Computed values

1. wurtzite GaN [P63mc], S on N's site next to a vacancy of N, net spin 1 μB at charge +1 and 0 μB at charge 0: HSE06 transition level above valence band (+1/0) 2.51 eV, transition level below conduction band (+1/0) 0.71 eV